{"compound": "fluorine-terminated m-HfO2(001) with a bridging F density of 7.6 nm⁻²", "system": "C atom (bonded to H, 2 C and Hf; one of 5 alike) of intact adsorbed HfCp(NMe2)3, 0.95 nm⁻² coverage", "method": "r²SCAN ΔSCF on r²SCAN+rVV10 geometries", "remark": "not checked against measurements; one of several forms of this termination; the surface is metastable, as it has a lower form", "C 1s core-level shift with respect to C bound to H, 2 C and Hf in gas-phase CpHf(NMe2)3 [eV]": 0.14, "initial-state part of the C 1s shift (relative to C bonded to H, 2 C and Hf in gaseous HfCp(NMe2)3) [eV]": 1.04, "C 1s CLS, final-state (screening) term, relative to C bonded to H, 2 C and Hf in gaseous HfCp(NMe2)3 [eV]": -0.90}
{"compound": "(101)-oriented α-cristobalite SiO2 with a single-silanol surface concentration of 4.9 × 10¹⁴ cm⁻²", "system": "C atom (in C12H14Hf; bonded to 3 C and Hf; one of 2 alike) of the adsorbed product of the step O-Hf(MeCp)2(OMe)* + H → O-Hf(MeCp)2* + MeOH (earlier: Hf(MeCp)2Me(OMe) binds at O-H and loses Me as CH4), 0.61 nm⁻² coverage", "method": "PBEsol ΔSCF on r²SCAN+rVV10 geometries", "remark": "not checked against measurements; the product may have lower forms", "core-level C 1s binding-energy shift (relative to C bonded to 3 C and Hf in gaseous Hf(MeCp)2Me(OMe)) [eV]": -0.01}